formula; symmetry; functional; result
La6TeSe3S2; C2/m, No. 12; r2SCAN+rVV10; "EFG tensor eigenvalue V_zz for Te 1.82 ×10²¹ V/m²; η_Q(Te) 0.27; EFG tensor eigenvalue V_zz for S -0.42 ×10²¹ V/m²; η_Q(S) 0.39; absolute value of the nuclear quadrupole coupling constant of sulfur 0.699 MHz; max. NQR freq. (S) 0.359 MHz"
copper manganese selenide Cu3Mn3Se8; R-3m, No. 166; r2SCAN; "EFG tensor eigenvalue V_zz for Mn 0.89 ×10²¹ V/m²; η_Q(Mn) 0.73; absolute value of the nuclear quadrupole coupling constant of manganese 7.14 MHz; max. NQR freq. (Mn) 1.97 MHz"
intermetallic Au4GaBi5; C2/m, No. 12; r2SCAN+rVV10; "EFG tensor eigenvalue V_zz for Ga 9.06 ×10²¹ V/m²; η_Q(Ga) 0.33; absolute value of the nuclear quadrupole coupling constant of gallium 37.5 MHz; max. NQR freq. (Ga) 19.1 MHz"
ordered Hf0.25Zr0.75As; P3m1, No. 156; r2SCAN; "EFG tensor eigenvalue V_zz for Hf -8.34 ×10²¹ V/m²; η_Q(Hf) 0.00; absolute value of the nuclear quadrupole coupling constant of hafnium 679 MHz; max. NQR freq. (Hf) 146 MHz"
hafnium tin sulfide Hf5Sn3S; P6_3/mcm, No. 193; r2SCAN; "EFG tensor eigenvalue V_zz for Sn 12.2 ×10²¹ V/m²; η_Q(Sn) 0.56; EFG tensor eigenvalue V_zz for S -3.86 ×10²¹ V/m²; η_Q(S) 0.00; absolute value of the nuclear quadrupole coupling constant of sulfur 6.48 MHz; max. NQR freq. (S) 3.24 MHz"
cerium rhodium lead hydride CeRhPbH2; P6_3/mmc, No. 194; r2SCAN; "EFG tensor eigenvalue V_zz for Rh -0.88 ×10²¹ V/m²; η_Q(Rh) 0.00; EFG tensor eigenvalue V_zz for Pb 89.4 ×10²¹ V/m²; η_Q(Pb) 0.00; EFG tensor eigenvalue V_zz for H 0.90 ×10²¹ V/m²; η_Q(H) 0.00"
Ba2MgIn7; P-4m2; r2SCAN; "EFG tensor eigenvalue V_zz for Ba 3.54 ×10²¹ V/m²; η_Q(Ba) 0.79; absolute value of the nuclear quadrupole coupling constant of barium 20.2 MHz; max. NQR freq. (Ba) 11.1 MHz; EFG tensor eigenvalue V_zz for Mg -1.24 ×10²¹ V/m²; η_Q(Mg) 0.00"
intermetallic FeCoPt2; P4/mmm, No. 123; r2SCAN; "EFG tensor eigenvalue V_zz for Fe -1.81 ×10²¹ V/m²; η_Q(Fe) 0.00; EFG tensor eigenvalue V_zz for Co -4.37 ×10²¹ V/m²; η_Q(Co) 0.00; absolute value of the nuclear quadrupole coupling constant of cobalt 44.4 MHz; max. NQR freq. (Co) 9.52 MHz"
Sc8CP3Se3; R-3m, No. 166; r2SCAN; "EFG tensor eigenvalue V_zz for C 0.10 ×10²¹ V/m²; η_Q(C) 0.00; EFG tensor eigenvalue V_zz for P 0.73 ×10²¹ V/m²; η_Q(P) 0.82; EFG tensor eigenvalue V_zz for Se 1.93 ×10²¹ V/m²; η_Q(Se) 0.09"
LiBaNpTe3; Cmcm; r2SCAN+rVV10; "EFG tensor eigenvalue V_zz for Li -0.03 ×10²¹ V/m²; η_Q(Li) 0.09; absolute value of the nuclear quadrupole coupling constant of lithium 0.029 MHz; max. NQR freq. (Li) 0.015 MHz; EFG tensor eigenvalue V_zz for Ba -3.18 ×10²¹ V/m²; η_Q(Ba) 0.54"
Sc2ZrPdCu2Al3; Amm2, No. 38; r2SCAN; "EFG tensor eigenvalue V_zz for Sc -2.29 ×10²¹ V/m²; η_Q(Sc) 0.08; absolute value of the nuclear quadrupole coupling constant of scandium 12.2 MHz; max. NQR freq. (Sc) 2.61 MHz; EFG tensor eigenvalue V_zz for Zr -3.53 ×10²¹ V/m²; η_Q(Zr) 0.43"
intermetallic Ba2Ag3Sn5; P-4m2, No. 115; r2SCAN; "EFG tensor eigenvalue V_zz for Ba 3.46 ×10²¹ V/m²; η_Q(Ba) 0.22; absolute value of the nuclear quadrupole coupling constant of barium 19.8 MHz; max. NQR freq. (Ba) 9.96 MHz"
cesium barium copper chloride Cs2BaCu2Cl6; C2/m, No. 12; r2SCAN+rVV10; "EFG tensor eigenvalue V_zz for Cs 1.87 ×10²¹ V/m²; η_Q(Cs) 0.21; absolute value of the nuclear quadrupole coupling constant of cesium 0.155 MHz; max. NQR freq. (Cs) 0.033 MHz; EFG tensor eigenvalue V_zz for Ba -7.05 ×10²¹ V/m²; η_Q(Ba) 0.02"
yttrium cobalt silicide Y2Co2Si; C2/c, No. 15; r2SCAN; "EFG tensor eigenvalue V_zz for Y 7.79 ×10²¹ V/m²; η_Q(Y) 0.88; EFG tensor eigenvalue V_zz for Co -0.92 ×10²¹ V/m²; η_Q(Co) 0.22; absolute value of the nuclear quadrupole coupling constant of cobalt 9.36 MHz; max. NQR freq. (Co) 2.00 MHz"
intermetallic CaLuNi2Al4; Amm2, No. 38; r2SCAN; "EFG tensor eigenvalue V_zz for Ca -2.67 ×10²¹ V/m²; η_Q(Ca) 0.73; absolute value of the nuclear quadrupole coupling constant of calcium 2.64 MHz; max. NQR freq. (Ca) 0.533 MHz; EFG tensor eigenvalue V_zz for Lu -19.7 ×10²¹ V/m²; η_Q(Lu) 0.88"
palladium copper silicide Pd6Cu2Si; P4_2/mnm, No. 136; r2SCAN; "EFG tensor eigenvalue V_zz for Cu 1.34 ×10²¹ V/m²; η_Q(Cu) 0.70; absolute value of the nuclear quadrupole coupling constant of copper 7.10 MHz; max. NQR freq. (Cu) 3.83 MHz; EFG tensor eigenvalue V_zz for Si 0.95 ×10²¹ V/m²; η_Q(Si) 0.74"
CaSn3Te4; I4/mmm; r2SCAN+rVV10; "EFG tensor eigenvalue V_zz for Ca 0.188 ×10²¹ V/m²; η_Q(Ca) 0.01; absolute value of the nuclear quadrupole coupling constant of calcium 0.186 MHz; max. NQR freq. (Ca) 0.040 MHz"
intermetallic Sr2AlSn2; Ibam, No. 72; r2SCAN; "EFG tensor eigenvalue V_zz for Sr -1.59 ×10²¹ V/m²; η_Q(Sr) 0.77; absolute value of the nuclear quadrupole coupling constant of strontium 11.7 MHz; max. NQR freq. (Sr) 1.85 MHz; EFG tensor eigenvalue V_zz for Al 1.16 ×10²¹ V/m²; η_Q(Al) 0.26"
potassium lithium scandium phosphide K2LiScP2; Ibam, No. 72; r2SCAN+rVV10; "EFG tensor eigenvalue V_zz for K -0.67 ×10²¹ V/m²; η_Q(K) 0.35; absolute value of the nuclear quadrupole coupling constant of potassium 0.984 MHz; max. NQR freq. (K) 0.502 MHz; EFG tensor eigenvalue V_zz for Li 0.106 ×10²¹ V/m²; η_Q(Li) 0.45"
intermetallic CoZn2Ga; Pmmn, No. 59; r2SCAN; "EFG tensor eigenvalue V_zz for Co 2.14 ×10²¹ V/m²; η_Q(Co) 0.65; absolute value of the nuclear quadrupole coupling constant of cobalt 21.7 MHz; max. NQR freq. (Co) 4.44 MHz; EFG tensor eigenvalue V_zz for Zn 1.82 ×10²¹ V/m²; η_Q(Zn) 0.65"
Fe3Pd4Cu2; C2/m; r2SCAN; "EFG tensor eigenvalue V_zz for Cu -1.09 ×10²¹ V/m²; η_Q(Cu) 0.71; absolute value of the nuclear quadrupole coupling constant of copper 5.80 MHz; max. NQR freq. (Cu) 3.14 MHz"
CaC2O4; Pmna; r2SCAN; "EFG tensor eigenvalue V_zz for Ca 1.33 ×10²¹ V/m²; η_Q(Ca) 0.75; absolute value of the nuclear quadrupole coupling constant of calcium 1.31 MHz; max. NQR freq. (Ca) 0.264 MHz"
cesium yttrium beryllium chloride CsYBe2Cl8; R-3, No. 148; r2SCAN+rVV10; "EFG tensor eigenvalue V_zz for Be -0.38 ×10²¹ V/m²; η_Q(Be) 0.00; absolute value of the nuclear quadrupole coupling constant of beryllium 0.482 MHz; max. NQR freq. (Be) 0.241 MHz"
ordered Rb0.25K0.75Br; Cmmm, No. 65; r2SCAN+rVV10; "EFG tensor eigenvalue V_zz for Rb 0.47 ×10²¹ V/m²; η_Q(Rb) 0.91; absolute value of the nuclear quadrupole coupling constant of rubidium 1.51 MHz; max. NQR freq. (Rb) 0.853 MHz"
intermetallic Mg6ZnIn3; P2_1/m, No. 11; r2SCAN; "EFG tensor eigenvalue V_zz for Zn 1.30 ×10²¹ V/m²; η_Q(Zn) 0.81; absolute value of the nuclear quadrupole coupling constant of zinc 3.83 MHz; max. NQR freq. (Zn) 1.05 MHz"
FeSn2(CN)6; P-3, No. 147; r2SCAN+rVV10; "EFG tensor eigenvalue V_zz for N -3.71 ×10²¹ V/m²; η_Q(N) 0.17; absolute value of the nuclear quadrupole coupling constant of nitrogen 1.83 MHz; max. NQR freq. (N) 1.45 MHz"
tetragonal LiNH2; -; r2SCAN; "EFG tensor eigenvalue V_zz for N -7.25 ×10²¹ V/m²; η_Q(N) 0.86; absolute value of the nuclear quadrupole coupling constant of nitrogen 3.58 MHz; max. NQR freq. (N) 3.46 MHz"
Ba4Sb2N; I4/mmm; r2SCAN+rVV10; "EFG tensor eigenvalue V_zz for Sb -4.87 ×10²¹ V/m²; η_Q(Sb) 0.00; absolute value of the nuclear quadrupole coupling constant of antimony 64.0 MHz; max. NQR freq. (Sb) 19.2 MHz; EFG tensor eigenvalue V_zz for N -0.81 ×10²¹ V/m²; η_Q(N) 0.00"
scandium silver oxide Sc3AgO; I4/mcm, No. 140; r2SCAN; "EFG tensor eigenvalue V_zz for Ag 0.01 ×10²¹ V/m²; EFG tensor eigenvalue V_zz for O 0.35 ×10²¹ V/m²; η_Q(O) 0.00; absolute value of the nuclear quadrupole coupling constant of oxygen 0.218 MHz; max. NQR freq. (O) 0.065 MHz"
SrAg2RuF8; P2/m; r2SCAN; "EFG tensor eigenvalue V_zz for Ag 8.83 ×10²¹ V/m²; η_Q(Ag) 0.03; EFG tensor eigenvalue V_zz for Sr -7.14 ×10²¹ V/m²; η_Q(Sr) 0.74; absolute value of the nuclear quadrupole coupling constant of strontium 52.6 MHz; max. NQR freq. (Sr) 8.38 MHz"
Ca2MgPN; P4/mmm, No. 123; r2SCAN; "EFG tensor eigenvalue V_zz for Ca -8.61 ×10²¹ V/m²; η_Q(Ca) 0.14; absolute value of the nuclear quadrupole coupling constant of calcium 8.50 MHz; max. NQR freq. (Ca) 1.82 MHz; EFG tensor eigenvalue V_zz for Mg -6.25 ×10²¹ V/m²; η_Q(Mg) 0.00"
scandium zirconium palladium telluride Sc3Zr3PdTe2; P-62m, No. 189; r2SCAN; "EFG tensor eigenvalue V_zz for Te -8.87 ×10²¹ V/m²; η_Q(Te) 0.00"